Ru(101̄1) with adsorbed CHCHCCHCHC; rev-vdW-DF2 (remark: this method missed its lab check); formation energy (against CH4(g) and H2(g)): 4.17 eV
N on O's site in amorphous InGaZnO4, at an O site originally bonded to Ga at 1.88 Å, Zn at 2.06 Å, Ga at 2.15 Å, In at 2.18 Å, Fermi level at the conduction band minimum, against ½N2 and ½O2; HISS (remark: a learned potential made the glass; not checked against measurements, and a related check on crystals missed; one site in one model; may include the glass's own relaxation); formation energy (charge -1): 3.34 eV